Computed values

rigid-ion Morse (force field) gives the (10-10) face of Zn₂Sc₂O₅ [P-3m1] (film thickness 5.5 Å) a surface energy of 0.97 J/m².
DFT-PBEsol gives In(Au) in ZnCu₂Au [I4/mmm] (1 in every 8 substituted) (remark: doubtful) a substitution energy of 0.65 eV.
vdW-DF-cx gives the (100) face of Ac₂SrS₂H₄ [I4/mmm] (film thickness 8.3 Å) a calculated smallest direct gap of 1.497 eV.
DFT-r2SCAN predicts that a neutral vanadium-on-manganese antisite in a sheet of Mn₃VTe₈ (calculated in a cell of 36 atoms) has a work function of 5.11 eV.